Calculated properties

RPBE on r2SCAN geometries run on Al on Ru's site in amorphous Ru70Ta30, mean over sites (remark: not checked against measurements; a learned potential made the glass) finished: substitutional defect formation energy (bulk Al and bulk Ru reservoirs) = -0.77 eV
BEEF-vdW on rescaled rev-vdW-DF2 geometries run on one N atom replacing one Si atom 5.1 Å under the Si-terminated (011) face of PtSi, axes b < a < c, N relaxes off the site (remark: the same calculation in rev-vdW-DF2 missed its lab check on pure metals; a whole plane shifted sideways, so it may depend on the slab's size) finished: formation energy of substitutional N at the Si site relative to NH3(g) − 3/2 H2(g) and Si(s) = 3.14 eV
rev-vdW-DF2 run on I in place of one Rh atom 4.3 Å below the Al/Rh-terminated RhAl(110) surface (remark: this method missed its lab check on pure metals) finished: energy to replace one rhodium atom with iodine, referred to gaseous HI less half a molecule of H2 and to solid rhodium = 6.77 eV
RPBE on rescaled rev-vdW-DF2 geometries run on Ti_Rh defect 3.7 Å below the Rh(100) surface (remark: the same calculation in rev-vdW-DF2 missed its lab check on pure metals) finished: Ti_Rh defect formation energy with chemical potentials from solid Ti and solid Rh = -2.17 eV
rev-vdW-DF2 run on Ru in place of one N atom 4.8 Å below the N-terminated ε-TaN(10-11) surface, Ru relaxes off the site (remark: this method missed its lab check on pure metals) finished: substitution energy (Ru taken from solid Ru, N returned to gaseous NH3 minus 3/2 H2) = 6.95 eV
r2SCAN+rVV10 on rescaled rev-vdW-DF2 geometries run on one Sn atom replacing one Si atom 0.4 Å under the Si-terminated (10-12) face of TaSi2 (remark: the same calculation in rev-vdW-DF2 missed its lab check on pure metals) finished: substitutional energy of Sn at the Si site (reference states: crystalline α-Sn and Si) = -0.20 eV, segregation energy E_seg with respect to the same type of site at a depth of 4.2 Å (negative if this site is favoured) = -1.94 eV
BEEF-vdW on rescaled rev-vdW-DF2 geometries run on Cl_Pd defect 3.9 Å below the Pd(100) surface (remark: the same calculation in rev-vdW-DF2 missed its lab check on pure metals) finished: energy to replace one palladium atom with chlorine, referred to gaseous HCl less half a molecule of H2 and to solid palladium = 1.99 eV
RPBE on rescaled rev-vdW-DF2 geometries run on Si in place of one Co atom in the top plane of the Co/Si-terminated CoSi2(110) surface (remark: the same calculation in rev-vdW-DF2 missed its lab check on pure metals) finished: E_f(Si_Co) vs. solid Si and FM bulk Co = 0.67 eV, segregation energy E_seg with respect to the same type of site at a depth of 3.8 Å (negative if this site is favoured) = -1.19 eV
rev-vdW-DF2 run on H substituting for one Ni atom at a depth of 0.3 Å in Ni/Si-terminated NiSi(111), axes b < a < c, H sits at the side of the vacancy, whose formation is included (remark: this method missed its lab check on pure metals) finished: substitution energy (H taken from gaseous ½ H2, Ni returned to ferromagnetic solid Ni) = 0.95 eV, segregation energy E_seg with respect to the same type of site at a depth of 4.0 Å (negative if this site is favoured) = -1.43 eV
r2SCAN meta-GGA run on substitutional Li on the W site in amorphous W2N, mean over sites (remark: not checked against measurements; a learned potential made the glass) finished: substitutional defect formation energy (bulk Li and bulk W reservoirs) = 0.46 eV
RPBE on r2SCAN geometries run on substitutional Ge on the Ta site in amorphous Ru50Ta50, mean over sites (remark: not checked against measurements; a learned potential made the glass; only 2 sites gave a value) finished: substitutional defect formation energy (bulk Ge and bulk Ta reservoirs) = 0.25 eV
r2SCAN+rVV10 on rescaled rev-vdW-DF2 geometries run on Hf in place of one Co atom 1.9 Å below the ferromagnetic Co(0001) surface (remark: the same calculation in rev-vdW-DF2 missed its lab check on pure metals) finished: E_f(Hf_Co) vs. solid Hf and FM bulk Co = 0.31 eV, segregation energy E_seg with respect to the same type of site at a depth of 4.0 Å (negative if this site is favoured) = -0.09 eV
rev-vdW-DF2 run on Pt substituting for one Co atom at a depth of 3.0 Å in Co/Si-terminated CoSi(100) (remark: this method missed its lab check on pure metals; the clean slab may be magnetic) finished: E_f(Pt_Co) vs. solid Pt and FM bulk Co = 0.48 eV
r2SCAN meta-GGA run on substitutional Ag on the Ru site in amorphous Ru37Ta37N26, mean over sites (remark: not checked against measurements; a learned potential made the glass; only 2 sites gave a value) finished: substitutional defect formation energy (bulk Ag and bulk Ru reservoirs) = 1.39 eV
RPBE on rescaled rev-vdW-DF2 geometries run on Ti substituting for one Mo atom in the first layer of the Mo(110) surface (remark: the same calculation in rev-vdW-DF2 missed its lab check on pure metals) finished: Ti_Mo defect formation energy with chemical potentials from solid Ti and solid Mo = -0.91 eV, segregation energy E_seg with respect to the same type of site at a depth of 4.4 Å (negative if this site is favoured) = -0.06 eV
r2SCAN meta-GGA run on substitutional Ir on the Ta site in amorphous Ta50N32O18, mean over sites (remark: not checked against measurements; a learned potential made the glass) finished: substitutional defect formation energy (bulk Ir and bulk Ta reservoirs) = 1.50 eV
RPBE on r2SCAN geometries run on substitutional Ru on the Pd site in amorphous Pd80Si20, mean over sites (remark: not checked against measurements; a learned potential made the glass) finished: substitutional defect formation energy (bulk Ru and bulk Pd reservoirs) = 1.18 eV
rev-vdW-DF2 run on substitutional N at the Al site 2.7 Å below the Al-terminated γ-TiAl(110) surface, indices of the four-atom cell, N relaxes off the site (remark: this method missed its lab check on pure metals; metastable, as a structure with a displaced host atom lies lower) finished: formation energy of substitutional N at the Al site relative to NH3(g) − 3/2 H2(g) and Al(s) = 0.54 eV, segregation energy E_seg with respect to the same type of site at a depth of 5.5 Å (negative if this site is favoured) = -0.14 eV
BEEF-vdW on rescaled rev-vdW-DF2 geometries run on S in place of one Ru atom in the top plane of the Ru(10-10) surface (remark: the same calculation in rev-vdW-DF2 missed its lab check on pure metals; metastable, as the impurity lies lower away from the site) finished: formation energy of substitutional S on the Ru site relative to H2S(g) − H2(g) and Ru(s) = -1.08 eV, segregation energy E_seg with respect to the same type of site at a depth of 4.6 Å (negative if this site is favoured) = -3.12 eV
RPBE on rescaled rev-vdW-DF2 geometries run on Si_Ta defect 2.2 Å below the Ta(110) surface (remark: the same calculation in rev-vdW-DF2 missed its lab check on pure metals) finished: Si_Ta defect formation energy with chemical potentials from solid Si and solid Ta = -0.23 eV, segregation energy E_seg with respect to the same type of site at a depth of 4.6 Å (negative if this site is favoured) = 0.25 eV
r2SCAN+rVV10 on rescaled rev-vdW-DF2 geometries run on P in place of one Si atom in the top plane of the Si-terminated C49-TiSi2(021) surface, axes a < c < b (remark: the same calculation in rev-vdW-DF2 missed its lab check on pure metals; the real surface would probably be partly covered by its own adatoms) finished: formation energy of substitutional P at the Si site relative to PH3(g) − 3/2 H2(g) and Si(s) = -1.33 eV, segregation energy E_seg with respect to the same type of site at a depth of 5.4 Å (negative if this site is favoured) = -0.88 eV
BEEF-vdW on rescaled rev-vdW-DF2 geometries run on Mg in place of one Mo atom 3.1 Å below the Si-terminated tetragonal MoSi2(112) surface (remark: the same calculation in rev-vdW-DF2 missed its lab check on pure metals; a host atom moved far off its site) finished: Mg_Mo defect formation energy with chemical potentials from solid Mg and solid Mo = 2.67 eV, segregation energy E_seg with respect to the same type of site at a depth of 5.0 Å (negative if this site is favoured) = -0.35 eV
BEEF-vdW on rescaled rev-vdW-DF2 geometries run on Si_Sc in Al3Sc(111) (Al/Sc-terminated, site depth 0.2 Å) (remark: the same calculation in rev-vdW-DF2 missed its lab check on pure metals) finished: Si_Sc defect formation energy with chemical potentials from solid Si and solid Sc = 2.34 eV, segregation energy E_seg with respect to the same type of site at a depth of 4.9 Å (negative if this site is favoured) = -0.79 eV
RPBE on rescaled rev-vdW-DF2 geometries run on Mo_Si defect 0.4 Å beneath the Sc-terminated (010) surface of ScSi, axes c < a < b (remark: the same calculation in rev-vdW-DF2 missed its lab check on pure metals; run without spin, though it may be magnetic) finished: Mo_Si defect formation energy with chemical potentials from solid Mo and solid Si = 2.90 eV, segregation energy E_seg with respect to the same type of site at a depth of 5.4 Å (negative if this site is favoured) = -0.19 eV